Computed values

Calculations on Be on Hf's site in monoclinic HfO2 in P21/c (charge -1, spin 1/2, about C1 symmetry, nucleus: Be with 3 O at 1.53 to 1.57 Å and 1 Hf at 2.59 Å, part of the defect, 3.21 Å from the atom with the most spin) with hybrid DFT (HSE06) (remark: this charge is never the stable one) yield an isotropic hyperfine coupling constant for ⁹Be of 0.14 MHz, a ⁹Be dipolar HFC constant A_dip (A∥ = A_iso + 2A_dip) of -0.27 MHz, a ⁹Be quadrupole coupling constant of 2.04 MHz, an EFG asymmetry (V_xx − V_yy)/V_zz of 0.25 and a spin-up minus spin-down electron count in the atom's Voronoi cell of 0.000 electrons. With r²SCAN on r²SCAN+rVV10 geometries, we obtain for a Hf atom (in C6H18HfN3; bonded to 3 N, and to C of the surface) of the adsorbed product of the step C-H* + Hf(NMe2)4 → C-Hf(NMe2)3* + HNMe2 on diamond(111), with one H on each top C atom (coverage 1.14 per nm²) (remark: the product may have lower forms) a Q_Bader of Hf (ground state) of 2.27 e. With PBEsol on r²SCAN geometries, we obtain for Y solute in Rh in Fm-3m (remark: the same calculation in r2SCAN missed its lab check on differences between solutes) a Q_vac (equilibrium, from the most stable site) of 3.59 eV. With HSE06 on r²SCAN+rVV10 geometries, we obtain for polar orthorhombic (Pca21) Hf0.5Zr0.5O2 with Ti on 12.5% of the cation sites ((111) film at +2% biaxial strain, one quasi-random Hf14Zr14Ti4O64 cell, uniform polarization reversal through the tetragonal structure) a computed VBM–CBM gap (at the transition state) of 4.74 eV.